First-principles data

Mo3V8 (C2/m, monoclinic), (100) facet, 10.7-Å-thick slab
functional: r2SCAN
surface formation energy: 3.03 J m⁻²

Zn8Ti3Hf (P3m1, trigonal), V_Ti⁰ defect (next to 3 Hf, 1 Ti and 12 Zn), relative to the pure elements, supercell of 36 atoms
functional: vdW-DF2
remark: doubtful: it includes the strain energy of another functional's geometry
E_form: 0.99 eV